formula	symmetry	functional	bulk modulus [GPa]
CoRhTe2Br2	Pm, no. 6	rVV10	36
Hf2ZrTaSi2	Fmm2, no. 42	MACE-MPA-0 (machine-learned potential)	156